* Ta at the (10-11)[1-210] symmetric tilt grain boundary in hcp Ru, 1.52 solute atoms per nm²: RPBE (remark: the same calculation in r2SCAN missed its lab check) minimum segregation energy over all sites, relative to the most stable bulk Ru site (negative if bound) -0.35 eV